We ran r2SCAN meta-GGA on an oxygen vacancy close to the interface between amorphous Al2O3 and (-201) β-Ga2O3 (1.1 Å into the β-Ga2O3 from interface 1, total charge 0, reaction: the O vacancy + H2 → 2 H on its cations) (remark: one path at one site in one model; not checked against measurements) and found that its ΔEIS vs. neutral site + H2(g) is 2.44 eV, its transition-state energy relative to the isolated neutral site and gas-phase H2 is 2.67 eV and its FS energy referenced to the separated reactants, neutral site and gas-phase H2 is 1.36 eV.
We ran HSE06-D3(BJ)//r2SCAN+rVV10 with a CCSD(T) cluster correction on the reaction GeCl2(g) + H* → GeHCl2* (insertion in a surface bond) at a surface Si atom on H-passivated Si(001)-2×1 (2.36 nm² surface cell) (remark: not checked against measurements) and found that its E(TS) − E(adsorbed reactants) is 1.21 eV, its energy of the transition state with respect to the infinitely separated reactants is 0.63 eV, its activation barrier for the reverse reaction is 1.67 eV and its overall reaction barrier, taken as the largest uphill energy difference from any earlier to any later state is 1.21 eV.